We ran DFT-r2SCAN on hexagonal Li₃P (10-11) (space group #194) (terminated by Li over 2 Li, from the bulk band edges) and found that its VBM depth below vacuum is 3.02 eV.

We ran r2SCAN+U on LaCoSeO₆ (11-22) (space group #149) (terminated by O over 2 O, from the bulk band edges) and found that its VBM depth below vacuum is 6.41 eV.